Calculated properties

crystal	system	functional	remark	Al 2p3/2 relative binding energy (substrate line set to zero) [eV]
α-Al2O3(1-102) after hydroxylation, with 4.1 OH/nm² in terminal and 4.1 OH/nm² in bridging positions	surface Al atom (bonded to 6 O; 1.6 Å below the adsorbate-free surface's top heavy atom) beside reacted HF (split into F (on Al) and H (on O)), surface concentration Γ = 0.82 nm⁻²	HSE06 ΔSCF on r²SCAN+rVV10 geometries	its lab check passed, but had no case like this; other products may be lower	0.27
F-covered AlN(0001) (3 F per 4 topmost Al)	surface Al atom (bonded to 3 N, and to F of the adsorbate; 1.7 Å below the adsorbate-free surface's top heavy atom) beside reacted CF2 (split into C (on Al and N) and 2 × F (on Al)), surface concentration Γ = 1.00 nm⁻²	HSE06 ΔSCF on r²SCAN+rVV10 geometries	its lab check passed, but had no case like this; the slab has an unscreened polarization field; the slab's own field lowers the top's lines by roughly 0.55 eV against the substrate's; other products may be lower	-0.06